Computed values

According to DD-PBE0 on HSE06 geometries, Na_Al in w-aluminum nitride (charge +2, spin 1, about C3v symmetry, nucleus: Al with 4 N at 1.87 to 1.91 Å, 3.25 Å from the atom with the most spin, mean of 3 alike) (remark: the ground state is unsure; may be spin-contaminated) has a quadrupole coupling eQVzz/h of ²⁷Al of 5.69 MHz and a net spin on the atom (in its Voronoi cell) of 0.002 electrons.
According to r2SCAN on HSE06 geometries, the O_i–Si_Al center in sapphire (aluminium oxide) (charge 0, spin 1/2, about C1 symmetry, nucleus: Al with 6 O at 1.83 to 2.06 Å, 2.31 Å from the atom with the most spin) (remark: this charge is never the stable one) has a quadrupole coupling eQVzz/h of ²⁷Al of 4.50 MHz and a net spin on the atom (in its Voronoi cell) of -0.007 electrons.